DFT results

compound  system  functional  remark  result
Mo(321) slab with a CHC adsorbate layer  supercell area of 1.11 nm²  RPBE//rev-vdW-DF2  a forced packing, past saturation  average formation energy per adsorbed species at 11.7 per square nanometre, relative to CH4 and H2 in the gas phase 3.34 eV
gas-phase reaction Ti(C5Me5)Et3 → Ti(C5Me5)HEt2 + C2H4  -  transition-state theory on ωB97M(2)//PBE0-D3(BJ)  not checked against measurements  log10 of the high-pressure-limit unimolecular rate constant k∞ in s⁻¹ at 200 °C -2.0; log10 of the high-pressure-limit unimolecular rate constant k∞ in s⁻¹ at 300 °C 0.7; log10 of the high-pressure-limit unimolecular rate constant k∞ in s⁻¹ at 400 °C 2.5